Computed values

r2SCAN gives La4Rh3Cu (space group Pmm2) a reflectivity at 450 nm of 53 %, a reflectivity at 550 nm of 55 %, a reflectivity at 633 nm of 56 % and a reflectivity at 650 nm of 56 %.
r2SCAN gives NiAu₂ (space group I4/mmm, #139) a reflectivity at 450 nm of 56 %, a reflectivity at 550 nm of 63 %, a reflectivity at 633 nm of 67 % and a reflectivity at 650 nm of 68 %.
r2SCAN gives YFePt₆ (space group P4/mmm, #123) a reflectivity at 450 nm of 60 %, a reflectivity at 550 nm of 62 %, a reflectivity at 633 nm of 60 % and a reflectivity at 650 nm of 59 %.
r2SCAN predicts that PrRh₂B₂C (space group I4/mmm, #139) has a reflectivity at 450 nm of 52 %, a reflectivity at 550 nm of 49 %, a reflectivity at 633 nm of 48 % and a reflectivity at 650 nm of 48 %.
r2SCAN predicts that Sc3MgPd4 (space group R-3m) has a reflectivity at 450 nm of 28 %, a reflectivity at 550 nm of 42 %, a reflectivity at 633 nm of 57 % and a reflectivity at 650 nm of 62 %.
r2SCAN gives Zr₃Pd₄In₂ (space group P-3m1, #164) a reflectivity at 450 nm of 43 %, a reflectivity at 550 nm of 47 %, a reflectivity at 633 nm of 49 % and a reflectivity at 650 nm of 50 %.
r2SCAN gives BaPt₂Al₅ (space group Immm, #71) a reflectivity at 450 nm of 48 %, a reflectivity at 550 nm of 52 %, a reflectivity at 633 nm of 61 % and a reflectivity at 650 nm of 61 %.
r2SCAN gives TiWN₂ (space group P4/mmm, #123) a reflectivity at 450 nm of 79 %, a reflectivity at 550 nm of 88 %, a reflectivity at 633 nm of 90 % and a reflectivity at 650 nm of 90 %.